First-principles data

- the reaction Co(acac)3* → Co(CH3C(O)CC(CH3)O)(acac)2* + H* on Co/Si-terminated CoSi2(110), acac: acetylacetonate: RPBE//rev-vdW-DF2 (remark: this method puts whole depositions too far uphill) reaction energy (each species adsorbed separately) -0.85 eV
- the reaction Ir(cyclo[CCHCHCHCH])(CH2CHCHCH2)* → Ir(CH2CHCHCH2)* + cyclo[CCHCHCHCH]* on Ir(100): harmonic transition-state theory on RPBE//rev-vdW-DF2 (remark: an adsorbate's ring lies on the surface, and has nearly left its metal) log10 of the forward rate constant in s⁻¹ (200 °C) 4.0, log10 of the forward rate constant in s⁻¹ (300 °C) 5.5, log10 of the forward rate constant in s⁻¹ (400 °C) 6.6
- reaction Ti(N(CH3)2)2Cl2* + H* → Ti(N(CH3)2)Cl2* + HN(CH3)2* on Al-terminated Al3Ti(110) precovered with 17.1 H per nm², lateral cell area: 1.4 nm²: harmonic transition-state theory on rev-vdW-DF2 (remark: this method missed its lab check on clean surfaces' barriers; the layer rearranges into a higher form than its reference, and a lower one may exist; the surface itself rearranges; the search may have missed a lower arrangement of the layer; may be too fast, as any rise to the separated fragments isn't counted) log10 of the forward rate constant in s⁻¹ (200 °C, per site at unit coverages) -1.6, log10 of the forward rate constant in s⁻¹ (300 °C, per site at unit coverages) 1.0, log10 of the forward rate constant in s⁻¹ (400 °C, per site at unit coverages) 2.7
- gaseous TiCl3(dmp), name: trichloro(3-dimethylaminopropyl)titanium: r²SCAN-D4//ωB97X-D3(BJ) (remark: not checked against measurements; the ion is at best metastable) adiabatic ionization energy 7.78 eV
- phosphosilicate glass with one P to eight Si (modelled as Si32P4O74), reaction P=O + HCl → P(Cl)-OH of one molecule with one P=O bond, at one 1.45 Å bond picked as typical, with the attacked P bonded to O at 1.45, O at 1.57, O at 1.58 and O at 1.58 Å, and the double bond's O to 1 P: PBE0-D3(BJ) on r²SCAN+rVV10 geometries (remark: the glass is a bond-switching model) calculated gap of the cell at Γ (before the molecule comes) 7.51 eV, calculated gap of the cell at Γ (with the molecule beside it, before it reacts) 7.54 eV, calculated gap of the cell at Γ (at the transition state) 6.71 eV, calculated gap of the cell at Γ (in the product) 7.33 eV
- HfB2 in No. 191, Mg diffusing interstitially: RPBE on r²SCAN geometries (remark: not checked against measurements) migration barrier (within the (001) plane) 2.72 eV, migration barrier (in all three dimensions) 3.23 eV, energy of the true interstitial above the lowest form, where it takes a host atom's site 2.24 eV, migration barrier as a true interstitial, never resting on a host atom's site 0.48 eV
- MoSi2 in No. 139, Y diffusion via vacancies, at a Mo lattice site with a paired Mo vacancy, rich limits bounded by the pure elements or by spontaneously forming vacancies, no competing compounds included: PBEsol on r²SCAN geometries (remark: the same calculation in r2SCAN missed its lab check; may not be converged with the cell's size; an upper bound; diffusion in real samples may be far faster) activation energy of diffusion with equilibrium vacancies (Mo-rich) 9.36 eV, activation energy of diffusion with equilibrium vacancies (Si-rich) 7.56 eV
- the reaction CH2C(CH)NH2* → CH2C(CH)NH* + H* on Al/Cu-terminated θ-CuAl2(101): harmonic transition-state theory on r²SCAN+rVV10//rev-vdW-DF2 (remark: the same calculation in rev-vdW-DF2 missed its lab check on barriers; a pose that displaces a surface atom is lower) log10 of the backward rate constant in s⁻¹ (300 °C, per site at unit coverages) 1.2